Calculated properties

At the PBEsol ΔSCF on r2SCAN+rVV10 geometries level, a surface Co atom (bonded to 9 Co, and to Cl and W of the adsorbate; 0.1 Å above the adsorbate-free surface's top heavy atom; one of 4 alike) beside reacted WCl6 (split into Cl4W (on Co) and 2 × Cl (on Co)) on bare (0001)-oriented cobalt surface (coverage 1.19 × 10¹⁴ cm⁻²) (remark: its lab check passed, but had no case like this; its calibration, in a metal, may not carry over; other products may be lower; about the mean of a spin-split line) shows a core-level Co 2p3/2 binding energy (from the Fermi level, calibrated to one measured line) of 778.14 eV.